DFT results

At the HSE level, the orthorhombic LaCrO3 (001) surface (terminated by 2 O, with O beneath, from the bulk band edges) shows an ionization energy of 6.12 eV.

According to r²SCAN+rVV10 with HSE06 band edges, a Cl-for-S substitution in PdGeS3 (space group C2/m) (Wyck. 4i, x/a = 0.13, y/b = 0, z/c = 0.97) has an emission width at 300 K (hole capture at charge 0) of 0.46 eV.